Calculated properties

| formula | space group | functional | remark | result |
|---|---|---|---|---|
| Y4RuCl4 | C2/c, No. 15 | HSE06 | - | calculated band gap E_g 1.08 eV |
| HgGeF6 | R-3 | r2SCAN | - | average volume per atom 13.4 A^3/atom |
| TiNiPtAl | F-43m | r2SCAN | - | absorption cross section per unit volume of a small sphere in water from 400 to 700 nm 11 μm²/μm³; absorption cross section per unit volume of a small sphere in water from 700 to 1350 nm 7.3 μm²/μm³ |
| Hg2TeO4 | C2/c, No. 15 | r2SCAN+rVV10 | - | effective mass of holes in the b direction 0.67 mₑ; valence-band hole effective mass at an angle of 10° to the reciprocal axis a* 2.5 mₑ; hole effective mass at 10° from the c axis 2.6 mₑ |
| Lu2Pt | Pnma, No. 62 | r2SCAN | - | average Lu Bader charge 1.44 e; average Pt Bader charge -2.88 e |
| Na2CoTeO6 | Cc, No. 9 | r2SCAN+U | - | Co–O nearest-neighbor distance 1.84 Å; Te–O nearest-neighbor distance 1.93 Å; Na–O nearest-neighbor distance 2.28 Å |
| Ba2Ni2Ge2N | C2/m | r2SCAN | - | ħω_p (intraband, unscreened) 3.20 eV; unscreened plasma energy (minimum over polarisation directions) 1.66 eV; lowest plasmon energy ħω_pl 11.46 eV; solar absorptance at zero transmittance 49 %; visible transmittance T_vis at a film thickness of 10 nm 43 %; width of the photon-energy range with hyperbolic dispersion 0.24 eV |
| CaAcAgTe3 | P21/m | r2SCAN+rVV10 | - | E_hull 21 meV atom⁻¹; cohesive energy E_c 4.25 eV/atom; density 6.45 g/cm³; ΔE_f with SOC -1.455 eV/atom |
| InAsSe3S | P1, No. 1 | r2SCAN+rVV10 | - | bulk elastic modulus 23 GPa |
| Cm6WO12 | R-3, No. 148 | r2SCAN | - | ab-plane hole mass 10 mₑ; c-axis hole mass m_h,c 6.8 mₑ |
| SmDy2YN4 | P2/m, No. 10 | r2SCAN | 4f levels left out | E_hull 10 meV atom⁻¹; density 8.58 g/cm³ |
| Y5HfP6 | C2/m | r2SCAN | - | real part of the dielectric function at 633 nm 11; imaginary part of the dielectric function at 633 nm 9.3 |